{"compound": "LuNbO4", "space_group": "P21", "method": "PBE", "average of the 7 shortest interatomic distances from the Lu site [angstrom]": 2.254}
{"compound": "Lu2GeSiO7", "space_group": "Pm", "method": "PBE", "average of the 7 shortest interatomic distances from the Lu site [angstrom]": 2.308}